compound	space group	system	theory	remark	ΔEf [eV/atom]
Zr3MnAl3Si2	P-62m	-	SevenNet-l3i5 (machine-learned potential)	-	-0.66
KAlC2O6	R-3	-	PBEsol+D3	doubtful: it includes the strain energy of another functional's geometry	-2.06
InSiTe3	C2/m	atomically thin sheet, 1-layer	rVV10	-	-0.08
Cd4FeOSe4	I-4	-	DFT-r2SCAN	-	-0.71
Sr3Al2SnGe	Imm2	-	r2SCAN+D3(BJ)-ATM	-	-0.61
Sr4S3	R-3m	-	rev-vdW-DF2	doubtful: it includes the strain energy of another functional's geometry	-1.94
CuPdAu7	P312	-	DFT-HSE06	doubtful: it includes the strain energy of another functional's geometry	-0.06
TaMo3SeS5Te2	Cm	-	r2SCAN+D3(BJ)	-	-0.86
Cs2Rb2Ag3AuS2Se2	P1	-	DFT-PBEsol	doubtful: it relaxed to a cell whose proportions differ from the given one's by over 8%	-0.67
Sc4BiTeSe2	I-4m2	-	MS0	doubtful: it includes the strain energy of another functional's geometry	-1.26
Zn3Cd5SeTe7	Pmm2	-	SevenNet-0 (machine-learned potential)	-	-0.50
Ti5MoN6	I4/mmm	-	DFT-PBEsol	-	-0.77
HfTiGe	I4/mmm	-	r2SCAN+SOC	-	-0.73
Ca2LaYGa4Si4	C2/m	-	DFT-HSE06	-	-0.58
PtAgCu5Al	R3m	-	vdW-DF-C09	doubtful: it includes the strain energy of another functional's geometry	-0.08
Cd5HgS3TeSe2	Cm	-	DFT (LDA)	doubtful: it includes the strain energy of another functional's geometry	-0.48
LaInZnTe3	P21/m	-	DFT-r2SCAN	-	-0.97
SrSnS2	P2_1/m	-	DFT-r2SCAN	-	-1.43
Na2ZnSiSe4	I-4	-	DFT (LDA)	doubtful: it includes the strain energy of another functional's geometry	-0.78
WPt5Zn4	P4/mmm	-	PET-OMat-S (machine-learned potential)	-	-0.49
ordered Ta0.5Nb1.5S5	P1	-	DFT-PBEsol	-	-0.76
HfSb2	I4/mcm	-	DFT (LDA)	doubtful: it includes the strain energy of another functional's geometry	-0.47
Ru2PtGa3	Cmmm	-	WC	doubtful: it includes the strain energy of another functional's geometry	-0.48
Sr3Pd7Al2	R-3m	-	DFT (LDA)	doubtful: it includes the strain energy of another functional's geometry	-0.76
Ca4GeTe4Se	I4	-	vdW-DF3-opt2	doubtful: it includes the strain energy of another functional's geometry	-1.42
TaPd9Sb2	P4/mmm	-	r2SCAN+SOC	-	-0.40
LaLuGa2O6	R32	-	DFT-HSE06	-	-2.74
Ti5RhPd4	P4/mmm	-	DFT-HSE06	doubtful: it includes the strain energy of another functional's geometry	-0.62
Ge3SSeTe	Cm	-	r2SCAN+rVV10	doubtful: it includes the strain energy of another functional's geometry	-0.14
BaLa3	R-3m	-	r2SCAN+SOC	doubtful: it includes the strain energy of another functional's geometry	0.10
GdNbO4	I4_1/amd	-	DFT-r2SCAN	-	-3.36
Ni2CuIn2	P-3m1	-	DFT-HSE06	doubtful: it includes the strain energy of another functional's geometry	-0.08